Simulation summary

r2SCAN+rVV10 gives the band of the antisymmetric C-H stretch of CH3 bonded to Si (6 modes per cell) at the reacting site after the step SiMe3(NMe2) → SiMe3* + NMe2* on bare Si(100), with buckled dimers (p(2×2)) (1.2 nm² cell) (remark: the product may have lower forms) a mean bond distance of the stretching bonds of 1.094 Å and a Cartesian harmonic force constant k coupling the two atoms along their bond of 30.0 eV/Å².

r2SCAN+rVV10 gives the band of the symmetric C-H stretch of CH3 bonded to Si (3 modes per cell) at the reacting site after the step SiMe3(NMe2) → SiMe3* + NMe2* on bare monoclinic HfO2(-111) (1.3 nm² cell) (remark: the product may have lower forms) a mean bond distance of the stretching bonds of 1.095 Å and a Cartesian harmonic force constant k coupling the two atoms along their bond of 29.8 eV/Å².

PBEsol gives the band of the N-H stretch of weakly hydrogen-bonded NH bonded to three Al (one mode per cell) at the reacting site before the step N-H* + Hf(NEtMe)4 → N-Hf(NEtMe)3* + HNEtMe on (10-10) face of AlN whose topmost Al atoms each carry one NH2 and whose topmost N atoms each carry one H (0.9 nm² cell) a mean bond distance of the stretching bonds of 1.044 Å.

HSE06-D3(BJ) gives the band of the symmetric Si-O stretch of OH bonded to Si (mixed with the Si-O stretch of OH bonded to Si; motion of the slab's own bonds; one mode per cell) on OH-terminated amorphous SiO2 (4.1 OH nm⁻²) (1.5 nm² cell) (remark: one small patch, and a learned potential made the glass) a mean bond distance of the stretching bonds of 1.619 Å.

rev-vdW-DF2 predicts that the band of the antisymmetric Al-F stretch of F bonded to two Al (mixed with the motion of the slab's own bonds; skeletal bend at Al bonded to three F and three O; the lower in wavenumber of 2 such; 8 modes per cell) on fluorinated α-Al2O3(0001), with 15.3 bridging F per nm² (1.4 nm² cell) has a mean bond distance of the stretching bonds of 1.832 Å.

r2SCAN+rVV10 predicts that the band of the Ge-H stretch of GeH bonded to three Ge (one mode per cell) at the reacting site after the step GeH3* → GeH* + H2(g) (at two bonded surface atoms (Ge-GeH3 and Ge-H)) on otherwise H-terminated Ge(110) (1.4 nm² cell) (remark: the product may have lower forms) has a mean bond distance of the stretching bonds of 1.540 Å and a Cartesian harmonic force constant k coupling the two atoms along their bond of 15.1 eV/Å².

rev-vdW-DF2 gives the band of the symmetric N-H stretch of weakly hydrogen-bonded NH2 bonded to Si (5 modes per cell) at the reacting site before the step N-H* + Hf(NEtMe)4 → N-Hf(NEtMe)3* + HNEtMe on β-Si3N4(0001) surface terminated with 6.0 NH2 and 6.0 NH per nm² (1.5 nm² cell) a mean bond distance of the stretching bonds of 1.021 Å.

rev-vdW-DF2 gives the band of the As-H stretch of AsH bonded to Al and C (one mode per cell) at the reacting site after the step AsH2C(CH3)3(g) → AsHC(CH3)3* + H* (at two bonded surface atoms (bare Al and bare As)) on clean AlAs(110) (1.4 nm² cell) (remark: the product may have lower forms) a mean bond distance of the stretching bonds of 1.534 Å.

r2SCAN+rVV10 gives the band of the Si-H stretch of SiH bonded to two Ge and Si (one mode per cell) at the reacting site before the step Si-H* + MoO2Cl2 → Si-MoO2Cl* + HCl on H/Si0.5Ge0.5(100)-(2×1) with two H per dimer (one on each atom) (1.2 nm² cell) (remark: one random arrangement of the alloy) a mean bond distance of the stretching bonds of 1.492 Å and a Cartesian harmonic force constant k coupling the two atoms along their bond of 16.2 eV/Å².

rev-vdW-DF2 gives the band of the Ta-O stretch of OH bonded to Ta (the higher in wavenumber of 2 such; 3 modes per cell) on OH-terminated amorphous Ta2O5 (4.7 OH nm⁻²) (1.3 nm² cell) (remark: one small patch, and a learned potential made the glass) a mean bond distance of the stretching bonds of 1.911 Å.

rev-vdW-DF2 gives the band of the antisymmetric C-H stretch of CH3 bonded to C (the higher in wavenumber of 2 such; one mode per cell) at the reacting site after the step EtSH → SEt* + H* (EtSH dissociates at a bond to H) on adsorbate-free Cu(111) (0.9 nm² cell) (remark: the product may have lower forms) a mean bond distance of the stretching bonds of 1.102 Å.

PBEsol predicts that the band of the symmetric Mo-N stretch of NH2 bonded to two Mo (mixed with the skeletal bend at Mo bonded to 10 Mo and N; one mode per cell) at the reacting site after the step NH3 → NH2* + H* (NH3 dissociates at a bond to H) on adsorbate-free Mo(110) (1.1 nm² cell) (remark: the product may have lower forms) has a mean bond distance of the stretching bonds of 2.153 Å.